Simulation summary

Formula & Case & Theory & Remark & QCC C_Q for In-115 [MHz] & EFG tensor asymmetry \\
\hline
reduced-density amorphous InGaZnO$_4$ (ρ = 5.53 g cm⁻³) & In atom (bonded to 5 O; 3.48 Å from the defect) at interstitial H (charge +1; as a hydroxyl; nearest metals In at 2.5 Å, Zn at 2.6 Å, In at 2.6 Å, Zn at 2.7 Å and Ga at 2.9 Å) & r2SCAN & such values missed their lab check, which had only other elements; a learned potential made the glass; includes a lasting rearrangement of the glass & 161 & 0.72 \\